compound, symmetry, method, result
Rh2S3, Pbcn, r2SCAN, position of the strongest infrared absorption band 400 1/cm; maximum IR mode intensity 123 km/mol; ΣI_IR 532 km/mol; highest infrared-active longitudinal optical mode frequency 417 1/cm
AlGeTe₃, P-31m, HSE06+SOC, intrinsic Seebeck coefficient at 900 K with DOS scattering 125 μV K⁻¹